## Ti4WCo5 (space group P4/mmm)
DFT-r2SCAN results
average QTAIM atomic volume of Ti: 9.8 Å3
average QTAIM atomic volume of W: 15.9 Å3
average QTAIM atomic volume of Co: 15.7 Å3

## HfCu$_4$Al$_8$ (space group I4/mmm, No. 139)
DFT-r2SCAN results
average QTAIM atomic volume of Hf: 16.8 Å3
average QTAIM atomic volume of Cu: 18.6 Å3
average QTAIM atomic volume of Al: 12.0 Å3

## C$_{19}$H$_{15}$NOS$_2$ (space group P2$_1$, No. 4)
r2SCAN+rVV10 results
average QTAIM atomic volume of C: 10.6 Å3
average QTAIM atomic volume of H: 6.4 Å3
average QTAIM atomic volume of O: 18.3 Å3
average QTAIM atomic volume of N: 14.5 Å3
average QTAIM atomic volume of S: 25.1 Å3

## TlIn2Br3 (space group P21/m)
r2SCAN+rVV10 results
average QTAIM atomic volume of Tl: 29.6 Å3
average QTAIM atomic volume of In: 27.3 Å3
average QTAIM atomic volume of Br: 35.6 Å3

## MgHf$_2$Co$_2$ (space group P4/mbm, No. 127)
DFT-r2SCAN results
average QTAIM atomic volume of Mg: 6.7 Å3
average QTAIM atomic volume of Hf: 16.2 Å3
average QTAIM atomic volume of Co: 22.1 Å3

## Sr$_2$Cu$_{15}$Zn$_2$ (space group R$\bar{3}$m, No. 166)
DFT-r2SCAN results
average QTAIM atomic volume of Sr: 17.1 Å3
average QTAIM atomic volume of Cu: 14.1 Å3
average QTAIM atomic volume of Zn: 13.4 Å3

## Pt$_2$CuGa$_3$ (space group R$\bar{3}$c, No. 167)
DFT-r2SCAN results
average QTAIM atomic volume of Pt: 22.0 Å3
average QTAIM atomic volume of Cu: 13.9 Å3
average QTAIM atomic volume of Ga: 13.8 Å3

## CaAlAtO$_6$ (space group P$\bar{3}$1c, No. 163)
DFT-r2SCAN results
average QTAIM atomic volume of Ca: 12.4 Å3
average QTAIM atomic volume of Al: 3.2 Å3
average QTAIM atomic volume of At: 11.3 Å3
average QTAIM atomic volume of O: 14.9 Å3